Simulation summary

Calculations on ordered AlP₀.₅As₀.₅ (space group R3m) with DFT-PBE yield an atomic volume of 22.2 Å³ per atom.